According to TASK, a near-interface H interstitial at Al2O3 on In0.5Ga0.5As(110) (8.0 Å into the In0.5Ga0.5As from interface 2, the lower (110) face of In0.5Ga0.5As against Al2O3, bonded to 1 As at charge +1, bonded to 1 Ga at charge -1) (remark: one site in one model; its depth differs with its charge; the same calculation in HSE06 missed its lab check) has a (+1/-1) charge transition level above the VBM of In0.5Ga0.5As of 0.57 eV.